{"compound": "bare (0001)-oriented cobalt surface", "system": "ordered monolayer of the alcohol C8H18O (R-OH → RO* + ½ H2, R = octyl), coverage 5.44 molecules nm⁻², 2 per surface cell", "method": "BEEF-vdW on rev-vdW-DF2 geometries", "remark": "not checked against measurements; uncertain by about 0.2 μB", "change in slab spin moment due to the molecular overlayer (ferromagnetic state) [μB per molecule]": 0.0}